Relaxed structures from a DFT study of CH adsorbed on Ir(211) precovered with 3.7 O per nm²

They can include metastable forms and reference structures, such as a clean host or a free molecule. Learned potentials proposed many of the starting structures, and made any amorphous part.

A slab (CHIr72O4), relaxed in rev-vdW-DF2 with the first 36 atoms held:
78
Lattice="10.5678 0 0 -2.1136 10.3543 0 0 0 22.5" pbc="T T F"
Ir 9.511 0.863 6
Ir 7.397 2.589 6
Ir 5.284 4.314 6
Ir 3.17 6.04 6
Ir 1.057 7.766 6
Ir -1.057 9.492 6
Ir 3.523 0 6.788
Ir 1.409 1.726 6.788
Ir -0.705 3.451 6.788
Ir 7.75 5.177 6.788
Ir 5.636 6.903 6.788
Ir 3.523 8.629 6.788
Ir 5.988 0.863 7.575
Ir 3.875 2.589 7.575
Ir 1.761 4.314 7.575
Ir -0.352 6.04 7.575
Ir 8.102 7.766 7.575
Ir 5.988 9.492 7.575
Ir 0 0 8.363
Ir 8.454 1.726 8.363
Ir 6.341 3.451 8.363
Ir 4.227 5.177 8.363
Ir 2.114 6.903 8.363
Ir 0 8.629 8.363
Ir 2.466 0.863 9.151
Ir 0.352 2.589 9.151
Ir 8.806 4.314 9.151
Ir 6.693 6.04 9.151
Ir 4.579 7.766 9.151
Ir 2.466 9.492 9.151
Ir 7.045 0 9.938
Ir 4.932 1.726 9.938
Ir 2.818 3.451 9.938
Ir 0.705 5.177 9.938
Ir -1.409 6.903 9.938
Ir 7.045 8.629 9.938
Ir 9.492 0.838 10.697
Ir 7.387 2.571 10.718
Ir 5.274 4.295 10.713
Ir 3.15 6.022 10.709
Ir 1.043 7.746 10.697
Ir -1.065 9.479 10.707
Ir 1.39 1.706 11.466
Ir 9.84 3.431 11.468
Ir 7.743 5.169 11.461
Ir 5.611 6.873 11.463
Ir 3.507 8.613 11.469
Ir 1.394 10.333 11.459
Ir 8.114 7.768 12.248
Ir 5.987 0.889 12.294
Ir 3.879 2.588 12.293
Ir 1.78 4.318 12.278
Ir -0.346 6.064 12.284
Ir 6.005 9.505 12.291
Ir 0.007 0.013 13.116
Ir 8.496 1.704 13.084
Ir 4.19 5.199 13.087
Ir 2.121 6.926 13.106
Ir 0.014 8.635 13.122
Ir 6.329 3.419 13.176
Ir 2.44 0.826 13.761
Ir 0.351 2.562 13.772
Ir 6.658 6.043 13.843
Ir 4.624 7.788 13.786
Ir 2.436 9.472 13.767
Ir 8.866 4.327 13.87
Ir 0.647 5.179 14.583
Ir -1.304 6.896 14.622
Ir 6.971 8.663 14.62
Ir 4.942 10.269 14.589
Ir 4.843 1.717 14.654
Ir 2.851 3.41 14.652
C 7.082 4.338 14.817
O 8.32 8.044 15.825
O 6.26 1 15.886
H 6.878 4.098 15.869
O 1.873 4.643 15.892
O 3.965 2.709 16.075

A slab (CHIr72O4), relaxed in rev-vdW-DF2 with the first 36 atoms held:
78
Lattice="10.5678 0 0 -2.1136 10.3543 0 0 0 22.5" pbc="T T F"
Ir 9.511 0.863 6
Ir 7.397 2.589 6
Ir 5.284 4.314 6
Ir 3.17 6.04 6
Ir 1.057 7.766 6
Ir -1.057 9.492 6
Ir 3.523 0 6.788
Ir 1.409 1.726 6.788
Ir -0.705 3.451 6.788
Ir 7.75 5.177 6.788
Ir 5.636 6.903 6.788
Ir 3.523 8.629 6.788
Ir 5.988 0.863 7.575
Ir 3.875 2.589 7.575
Ir 1.761 4.314 7.575
Ir -0.352 6.04 7.575
Ir 8.102 7.766 7.575
Ir 5.988 9.492 7.575
Ir 0 0 8.363
Ir 8.454 1.726 8.363
Ir 6.341 3.451 8.363
Ir 4.227 5.177 8.363
Ir 2.114 6.903 8.363
Ir 0 8.629 8.363
Ir 2.466 0.863 9.151
Ir 0.352 2.589 9.151
Ir 8.806 4.314 9.151
Ir 6.693 6.04 9.151
Ir 4.579 7.766 9.151
Ir 2.466 9.492 9.151
Ir 7.045 0 9.938
Ir 4.932 1.726 9.938
Ir 2.818 3.451 9.938
Ir 0.705 5.177 9.938
Ir -1.409 6.903 9.938
Ir 7.045 8.629 9.938
Ir 9.498 0.842 10.701
Ir 7.379 2.576 10.72
Ir 5.271 4.288 10.708
Ir 3.153 6.023 10.703
Ir 1.041 7.749 10.698
Ir -1.063 9.474 10.713
Ir 1.39 1.705 11.474
Ir 9.834 3.432 11.477
Ir 7.739 5.173 11.453
Ir 5.615 6.872 11.456
Ir 3.51 8.609 11.465
Ir 1.399 10.332 11.462
Ir 1.772 4.328 12.25
Ir 6.01 0.868 12.29
Ir 3.893 2.602 12.298
Ir -0.345 6.061 12.281
Ir 8.102 7.773 12.284
Ir 5.991 9.49 12.29
Ir 8.477 1.701 13.086
Ir 4.203 5.194 13.088
Ir 2.12 6.922 13.121
Ir 0.019 8.637 13.111
Ir -2.101 10.35 13.11
Ir 6.331 3.439 13.172
Ir 2.48 0.885 13.78
Ir 0.326 2.554 13.771
Ir 6.652 6.067 13.841
Ir 4.563 7.733 13.766
Ir 2.459 9.456 13.767
Ir 8.874 4.326 13.875
Ir 4.823 1.692 14.596
Ir 2.854 3.36 14.617
Ir 0.641 5.217 14.61
Ir -1.343 6.893 14.595
Ir 4.97 10.303 14.648
Ir 7.007 8.669 14.661
C 7.089 4.357 14.811
O 1.957 4.543 15.82
O 6.08 1.166 15.884
H 6.902 4.122 15.868
O 8.427 7.97 15.898
O 6.109 9.641 16.073

A slab (CHIr72O4), relaxed in rev-vdW-DF2 with the first 36 atoms held:
78
Lattice="10.5678 0 0 -2.1136 10.3543 0 0 0 22.5" pbc="T T F"
Ir 9.511 0.863 6
Ir 7.397 2.589 6
Ir 5.284 4.314 6
Ir 3.17 6.04 6
Ir 1.057 7.766 6
Ir -1.057 9.492 6
Ir 3.523 0 6.788
Ir 1.409 1.726 6.788
Ir -0.705 3.451 6.788
Ir 7.75 5.177 6.788
Ir 5.636 6.903 6.788
Ir 3.523 8.629 6.788
Ir 5.988 0.863 7.575
Ir 3.875 2.589 7.575
Ir 1.761 4.314 7.575
Ir -0.352 6.04 7.575
Ir 8.102 7.766 7.575
Ir 5.988 9.492 7.575
Ir 0 0 8.363
Ir 8.454 1.726 8.363
Ir 6.341 3.451 8.363
Ir 4.227 5.177 8.363
Ir 2.114 6.903 8.363
Ir 0 8.629 8.363
Ir 2.466 0.863 9.151
Ir 0.352 2.589 9.151
Ir 8.806 4.314 9.151
Ir 6.693 6.04 9.151
Ir 4.579 7.766 9.151
Ir 2.466 9.492 9.151
Ir 7.045 0 9.938
Ir 4.932 1.726 9.938
Ir 2.818 3.451 9.938
Ir 0.705 5.177 9.938
Ir -1.409 6.903 9.938
Ir 7.045 8.629 9.938
Ir 9.493 0.843 10.707
Ir 7.379 2.567 10.707
Ir 5.275 4.295 10.714
Ir 3.148 6.018 10.697
Ir 1.049 7.753 10.71
Ir -1.065 9.478 10.703
Ir 1.388 1.707 11.478
Ir 9.834 3.43 11.46
Ir 7.742 5.169 11.454
Ir 5.618 6.873 11.457
Ir 3.516 8.605 11.466
Ir 1.394 10.333 11.47
Ir 5.997 0.883 12.302
Ir 3.885 2.602 12.261
Ir 1.775 4.334 12.293
Ir -0.362 6.061 12.275
Ir 8.101 7.757 12.288
Ir 6.014 9.496 12.285
Ir 0.001 0.011 13.108
Ir 8.483 1.713 13.078
Ir 4.196 5.207 13.092
Ir 2.134 6.918 13.102
Ir 0.009 8.628 13.116
Ir 6.325 3.423 13.186
Ir 2.432 0.826 13.766
Ir 0.374 2.636 13.785
Ir 8.798 4.288 13.845
Ir 6.654 6.038 13.84
Ir 4.591 7.734 13.771
Ir 2.473 9.512 13.778
Ir 4.958 1.602 14.629
Ir 2.722 3.485 14.618
Ir 0.704 5.117 14.587
Ir 4.84 10.328 14.59
Ir -1.382 7.012 14.661
Ir 7.111 8.591 14.657
C 7.052 4.348 14.84
O 4.043 2.804 15.808
H 6.854 4.114 15.895
O 0.007 6.244 15.904
O 6.093 9.815 15.879
O 8.264 7.965 16.081

A slab (CHIr72O4), relaxed in rev-vdW-DF2 with the first 36 atoms held:
78
Lattice="10.5678 0 0 -2.1136 10.3543 0 0 0 22.5" pbc="T T F"
Ir 9.511 0.863 6
Ir 7.397 2.589 6
Ir 5.284 4.314 6
Ir 3.17 6.04 6
Ir 1.057 7.766 6
Ir -1.057 9.492 6
Ir 3.523 0 6.788
Ir 1.409 1.726 6.788
Ir -0.705 3.451 6.788
Ir 7.75 5.177 6.788
Ir 5.636 6.903 6.788
Ir 3.523 8.629 6.788
Ir 5.988 0.863 7.575
Ir 3.875 2.589 7.575
Ir 1.761 4.314 7.575
Ir -0.352 6.04 7.575
Ir 8.102 7.766 7.575
Ir 5.988 9.492 7.575
Ir 0 0 8.363
Ir 8.454 1.726 8.363
Ir 6.341 3.451 8.363
Ir 4.227 5.177 8.363
Ir 2.114 6.903 8.363
Ir 0 8.629 8.363
Ir 2.466 0.863 9.151
Ir 0.352 2.589 9.151
Ir 8.806 4.314 9.151
Ir 6.693 6.04 9.151
Ir 4.579 7.766 9.151
Ir 2.466 9.492 9.151
Ir 7.045 0 9.938
Ir 4.932 1.726 9.938
Ir 2.818 3.451 9.938
Ir 0.705 5.177 9.938
Ir -1.409 6.903 9.938
Ir 7.045 8.629 9.938
Ir 9.499 0.846 10.696
Ir 7.386 2.578 10.706
Ir 5.278 4.305 10.714
Ir 3.154 6.024 10.691
Ir 1.043 7.761 10.715
Ir -1.061 9.47 10.71
Ir 1.404 10.35 11.439
Ir 1.398 1.698 11.487
Ir 9.837 3.427 11.465
Ir 7.743 5.167 11.457
Ir 5.626 6.872 11.475
Ir 3.497 8.616 11.491
Ir -0.35 6.053 12.248
Ir 6.002 9.504 12.241
Ir 5.994 0.868 12.297
Ir 3.88 2.599 12.254
Ir 1.768 4.326 12.288
Ir 8.121 7.771 12.291
Ir 10.545 0.015 13.095
Ir 8.474 1.704 13.084
Ir 4.198 5.196 13.089
Ir 2.136 6.884 13.095
Ir 6.32 3.428 13.159
Ir -0.012 8.61 13.172
Ir 2.422 0.845 13.802
Ir 0.373 2.625 13.792
Ir 8.814 4.269 13.844
Ir 4.554 7.732 13.774
Ir 2.496 9.497 13.844
Ir 6.672 6.086 13.877
Ir 6.972 0.007 14.605
Ir 4.983 1.672 14.62
Ir 2.745 3.472 14.611
Ir 0.742 5.117 14.613
Ir 9.091 6.927 14.623
Ir 7.078 8.56 14.614
C 7.057 4.346 14.815
O 0.747 9.495 14.89
O 4.053 2.827 15.84
O -0.148 6.271 15.844
O 6.181 9.732 15.832
H 6.858 4.097 15.865

A slab (Ir72O4), relaxed in rev-vdW-DF2 with the first 36 atoms held:
76
Lattice="10.5678 0 0 -2.1136 10.3543 0 0 0 22.5" pbc="T T F"
Ir 9.511 0.863 6
Ir 7.397 2.589 6
Ir 5.284 4.314 6
Ir 3.17 6.04 6
Ir 1.057 7.766 6
Ir -1.057 9.492 6
Ir 3.523 0 6.788
Ir 1.409 1.726 6.788
Ir -0.705 3.451 6.788
Ir 7.75 5.177 6.788
Ir 5.636 6.903 6.788
Ir 3.523 8.629 6.788
Ir 5.988 0.863 7.575
Ir 3.875 2.589 7.575
Ir 1.761 4.314 7.575
Ir -0.352 6.04 7.575
Ir 8.102 7.766 7.575
Ir 5.988 9.492 7.575
Ir 0 0 8.363
Ir 8.454 1.726 8.363
Ir 6.341 3.451 8.363
Ir 4.227 5.177 8.363
Ir 2.114 6.903 8.363
Ir 0 8.629 8.363
Ir 2.466 0.863 9.151
Ir 0.352 2.589 9.151
Ir 8.806 4.314 9.151
Ir 6.693 6.04 9.151
Ir 4.579 7.766 9.151
Ir 2.466 9.492 9.151
Ir 7.045 0 9.938
Ir 4.932 1.726 9.938
Ir 2.818 3.451 9.938
Ir 0.705 5.177 9.938
Ir -1.409 6.903 9.938
Ir 7.045 8.629 9.938
Ir 9.489 0.839 10.701
Ir 7.384 2.566 10.714
Ir 5.268 4.295 10.706
Ir 3.151 6.022 10.714
Ir 1.038 7.739 10.701
Ir -1.073 9.472 10.71
Ir 1.391 1.704 11.459
Ir 9.852 3.429 11.463
Ir 7.733 5.154 11.471
Ir 5.617 6.882 11.471
Ir 3.503 8.613 11.463
Ir 1.392 10.332 11.459
Ir 5.986 0.884 12.282
Ir 3.874 2.588 12.289
Ir 1.783 4.316 12.282
Ir -0.34 6.058 12.294
Ir 8.111 7.776 12.254
Ir 6.003 9.507 12.294
Ir 0.004 0.016 13.113
Ir 8.474 1.738 13.103
Ir 6.352 3.451 13.111
Ir 4.224 5.188 13.111
Ir 2.122 6.925 13.103
Ir 0.015 8.636 13.114
Ir 2.439 0.831 13.76
Ir 0.349 2.555 13.765
Ir 8.824 4.346 13.78
Ir 6.664 6.004 13.764
Ir 4.607 7.789 13.779
Ir 2.434 9.481 13.765
Ir 4.877 1.755 14.647
Ir 2.857 3.405 14.647
Ir 0.624 5.159 14.584
Ir -1.359 6.816 14.614
Ir 6.95 8.659 14.614
Ir 4.93 10.271 14.584
O 8.289 7.996 15.8
O 6.264 1.005 15.888
O 1.845 4.613 15.888
O 3.978 2.715 16.07
